First-principles data

Crystal	Case	Functional	Remark	Result
an isolated pair of neutral Br and Ru atoms	lowest electronic state found, classical scattering by the repulsive part of the potential, by centre-of-mass energy	scalar-relativistic CCSD(T)	not checked against measurements	σ_m at 100 eV 4.55 Å²; σ_m at 300 eV 2.95 Å²; σ_m at 1000 eV 1.61 Å²; σ_m at 3000 eV 0.843 Å²
isolated Na⁰–Rb⁰ atom pair	vs. E_cm, classical scattering on the repulsive part of V(r), lowest state found	scalar-relativistic r²SCAN	not checked against measurements	σ_m at 100 eV 3.43 Å²; σ_m at 300 eV 1.88 Å²; σ_m at 1000 eV 0.924 Å²; σ_m at 3000 eV 0.416 Å²
isolated Ni⁰–Kr⁰ atom pair	vs. E_cm, classical scattering on the repulsive part of V(r), lowest state found	scalar-relativistic r²SCAN	not checked against measurements	σ_m at 100 eV 3.68 Å²; σ_m at 300 eV 2.34 Å²; σ_m at 1000 eV 1.33 Å²; σ_m at 3000 eV 0.678 Å²
isolated Li⁰–Pb⁰ atom pair	vs. E_cm, classical scattering on the repulsive part of V(r), lowest state found	scalar-relativistic MP2	not checked against measurements	σ_m at 100 eV 2.46 Å²; σ_m at 300 eV 1.31 Å²; σ_m at 1000 eV 0.574 Å²; σ_m at 3000 eV 0.241 Å²
isolated Al⁰–Sn⁰ atom pair	vs. E_cm, classical scattering on the repulsive part of V(r), lowest state found	scalar-relativistic ωB97M-V	not checked against measurements	σ_m at 100 eV 3.83 Å²; σ_m at 300 eV 2.32 Å²; σ_m at 1000 eV 1.18 Å²
an isolated pair of neutral P and Zn atoms	lowest electronic state found, classical scattering by the repulsive part of the potential, by centre-of-mass energy	scalar-relativistic CCSD(T)	not checked against measurements	σ_m at 100 eV 3.03 Å²; σ_m at 300 eV 1.79 Å²; σ_m at 1000 eV 0.932 Å²; σ_m at 3000 eV 0.435 Å²
an isolated pair of neutral Y and Tl atoms	lowest electronic state found, classical scattering by the repulsive part of the potential, by centre-of-mass energy	scalar-relativistic r²SCAN	not checked against measurements	σ_m at 100 eV 5.64 Å²; σ_m at 300 eV 3.56 Å²; σ_m at 1000 eV 2.04 Å²; σ_m at 3000 eV 1.12 Å²
isolated H⁰–K⁰ atom pair	vs. E_cm, classical scattering on the repulsive part of V(r), lowest state found	scalar-relativistic MP2	not checked against measurements	σ_m at 100 eV 0.838 Å²